Calculated properties

The reaction SiH2Cl2(g) → SiHCl2* + H* (dissociative adsorption; SiHCl2 goes to the Ge atom and H to the Si atom) at the two atoms of one dimer (bare Si and bare Ge) on bare silicon (001) wafer surface, 2×1 reconstructed (A = 2.36 nm² per surface cell) was studied in transition-state theory on r2SCAN+rVV10 (remark: this method missed its lab check on barriers), where its log₁₀ of the rate of crossing the barrier from the gas, per free site, in s⁻¹, at p = 1 Torr and T = 400 °C equals 2.0, its log₁₀ of the rate of crossing the barrier from the gas, per free site, in s⁻¹, at p = 1 Torr and T = 600 °C equals 1.8, its log₁₀ of the rate of crossing the barrier from the gas, per free site, in s⁻¹, at p = 1 Torr and T = 800 °C equals 1.8, its log₁₀ of the rate of crossing the barrier from the gas, per free site, in s⁻¹, at p = 1 Torr and T = 1000 °C equals 1.8, its log10 of the rate constant in s⁻¹ from the adsorbed state at 400 °C equals 9.5 and its log10 of the rate constant in s⁻¹ from the adsorbed state at 600 °C equals 10.0.
Within transition-state theory on HSE06-D3(BJ)//r2SCAN+rVV10 with a CCSD(T) cluster correction, the reaction NH3(g) → NH2* + H* (dissociative adsorption) at the two atoms of one dimer (bare Si and bare Si) on otherwise H-passivated Si(001)-2×1 surface (A = 2.36 nm² per surface cell) (remark: r2SCAN+rVV10 missed its lab check on barriers) is found to have a log₁₀ of the rate of crossing the barrier from the gas, per free site, in s⁻¹, at p = 1 Torr and T = 600 °C of 4.6, a log₁₀ of the rate of crossing the barrier from the gas, per free site, in s⁻¹, at p = 1 Torr and T = 800 °C of 4.3, a log₁₀ of the rate of crossing the barrier from the gas, per free site, in s⁻¹, at p = 1 Torr and T = 1000 °C of 4.1, a log10 of the rate constant in s⁻¹ from the adsorbed state at 400 °C of 6.7, a log10 of the rate constant in s⁻¹ from the adsorbed state at 600 °C of 8.1 and a log10 of the rate constant in s⁻¹ from the adsorbed state at 800 °C of 9.0.
Within transition-state theory on HSE06-D3(BJ)//r2SCAN+rVV10, the etch step (*O)2Si(OH)2 + H2O(g) → (*O)Si(OH)3 + *OH (H2O breaking the Si-O back bond, with a neighbouring group of the surface as the proton's relay; once the site has reacted with 1 H2O) on α-cristobalite SiO2(101) with 4.9 single silanols per nm² (1.63 nm² cell) (remark: r2SCAN+rVV10 missed its lab check on barriers; a higher saddle may lie on the way) is found to have a base-10 logarithm of the reaction rate in s⁻¹ per unoccupied site, starting from the gaseous reactant at 1 Torr and 25 °C of -21.5, a base-10 logarithm of the reaction rate in s⁻¹ per unoccupied site, starting from the gaseous reactant at 1 Torr and 250 °C of -11.9, a base-10 logarithm of the reaction rate in s⁻¹ per unoccupied site, starting from the gaseous reactant at 1 Torr and 600 °C of -6.7, a log10 of the rate constant in s⁻¹ for reaction from the adsorbed state at 25 °C of -21.1, a log10 of the rate constant in s⁻¹ for reaction from the adsorbed state at 250 °C of -7.2 and a log10 of the rate constant in s⁻¹ for reaction from the adsorbed state at 600 °C of 0.1.